Simulation summary

crystal	space group	case	theory	remark	result
Ca2 Cu1 Mg2 P3	P6$_3$/mmc	Ca$_{Mg}^{0}$ defect, 48-atom supercell	LDA	-	calculated E$_{LUMO}$ − E$_{HOMO}$ 0.549 eV
LiSnAs	R-3m	-	HSE06	-	calculated E$_{LUMO}$ − E$_{HOMO}$ 0.044 eV
Ba1 Mo6 Te6	P$\bar{6}$	-	HISS	-	calculated E$_{LUMO}$ − E$_{HOMO}$ 0.120 eV
Li3 Ni2 O6 Sb1	C2/m	V$_{Ni}^{0}$ defect, 36-atom supercell	HSE06	-	calculated E$_{LUMO}$ − E$_{HOMO}$ 0.000 eV; total spin magnetic moment of the cell 8 μB; largest local spin magnetic moment μ$_{spin}$ 1.719 μB
Pb3 S4 Se2 Sn3	P$\bar{1}$	Sn$_{Pb}^{0}$ defect (site 1 of 2), 36-atom supercell	r2SCAN+SOC	doubtful: the cells may differ in a second way, such as a distortion that only some of them made, so their differences needn't come from the stated change	calculated E$_{LUMO}$ − E$_{HOMO}$ 0.126 eV
Au1 Cu1 Mg1 O4	Imma	Ca$_{Mg}$ defect, 1 out of 4	HSE12	-	calculated E$_{LUMO}$ − E$_{HOMO}$ 2.036 eV
beta-arsenic tritelluride	R$\bar{3}$m	Bi$_{Te}$ defect (6-fold site), 1 out of 21	v2-sregTM	-	calculated E$_{LUMO}$ − E$_{HOMO}$ 0.000 eV
lithium orthotantalate (Li$_3$TaO$_4$)	C2/m	V$_{Ta}^{0}$ defect, 48-atom supercell	revPBE0	-	calculated E$_{LUMO}$ − E$_{HOMO}$ 0.000 eV; total spin magnetic moment of the cell 5 μB; largest local spin magnetic moment μ$_{spin}$ 0.994 μB
TiS3	P21/m	Zn substituting for Ti, 1 in 8	vdW-DF3-opt2	-	calculated E$_{LUMO}$ − E$_{HOMO}$ 0.000 eV
juangodoyite Na$_2$CuC$_2$O$_6$	-	Mg$_{Na}$ defect, 1 out of 8	HSE12s	-	calculated E$_{LUMO}$ − E$_{HOMO}$ 1.006 eV; total spin magnetic moment of the cell 3 μB; largest local spin magnetic moment μ$_{spin}$ 0.820 μB
Ag2 Al1 S4 Tl1	I$\bar{4}$	Hg$_{Ag}$ defect (site 1 of 2), 1 out of 8	HSE06	-	calculated E$_{LUMO}$ − E$_{HOMO}$ 0.000 eV
SiAs2	-	neutral As vacancy (site 3 of 4) in a sheet, 48-atom cell	HISS	-	calculated E$_{LUMO}$ − E$_{HOMO}$ 0.879 eV; total spin magnetic moment of the cell 1 μB; largest local spin magnetic moment μ$_{spin}$ 0.224 μB
Zn3V2O8	Cmce	As substituting for Zn (site 1 of 2), 1 in 6	r2SCAN50	-	calculated E$_{LUMO}$ − E$_{HOMO}$ 6.980 eV; total spin magnetic moment of the cell 1 μB; largest local spin magnetic moment μ$_{spin}$ 0.788 μB
Cs1 Sb1 Sn1	P6$_3$mc	Te$_{Sb}$ defect, 1 out of 8	r²SCAN	doubtful: the moment doesn't fit the electron count, so bands are partly filled on this k-mesh	calculated E$_{LUMO}$ − E$_{HOMO}$ 0.000 eV
Cs1 F6 K1 Se1	P312	Se$_{i}^{0}$ defect, 27-atom supercell	DD-r2SCANH	-	calculated E$_{LUMO}$ − E$_{HOMO}$ 4.884 eV; total spin magnetic moment of the cell 2 μB; largest local spin magnetic moment μ$_{spin}$ 1.141 μB
AgCuCdGeSe4	I-4	-	AM05	-	calculated E$_{LUMO}$ − E$_{HOMO}$ 0.000 eV
Ag3 Br1 Se3 Te1	R3m	As$_{Se}$ defect, 1 out of 12	HSE06	-	calculated E$_{LUMO}$ − E$_{HOMO}$ 0.930 eV; total spin magnetic moment of the cell 1 μB; largest local spin magnetic moment μ$_{spin}$ 0.385 μB
Al2 Ga6 N1 P7	Pm	V$_{Ga}^{0}$ defect (site 4 of 6), 32-atom supercell	HSE06	-	calculated E$_{LUMO}$ − E$_{HOMO}$ 0.000 eV; largest local spin magnetic moment μ$_{spin}$ 0.695 μB
Ge4 Sn3	Cm	V$_{Ge}^{0}$ defect (site 3 of 8), 42-atom supercell	HSE06	-	calculated E$_{LUMO}$ − E$_{HOMO}$ 0.000 eV
As2 Ga1 In5 Sb4	P1	-	HSE06	-	calculated E$_{LUMO}$ − E$_{HOMO}$ 0.000 eV
Cu2 Rb2 S4 Ti1	P4$_2$/mcm	In$_{Ti}$ defect, 1 out of 4	HSE06	-	calculated E$_{LUMO}$ − E$_{HOMO}$ 0.000 eV; largest local spin magnetic moment μ$_{spin}$ 0.094 μB
Ga1 In3 Se3 Te1	R3m	Zn$_{Ga}$ defect, 1 out of 4	LDA	-	calculated E$_{LUMO}$ − E$_{HOMO}$ 0.000 eV
M-gadolinium niobate	-	N$_{O}$ defect (3-fold site), 1 out of 16	r2SCAN50	-	calculated E$_{LUMO}$ − E$_{HOMO}$ 5.776 eV; largest local spin magnetic moment μ$_{spin}$ 6.978 μB
Al1 Ga1 In4 N6	R3	Pb$_{In}$ defect (site 2 of 2), 1 out of 8	r²SCAN	-	calculated E$_{LUMO}$ − E$_{HOMO}$ 0.000 eV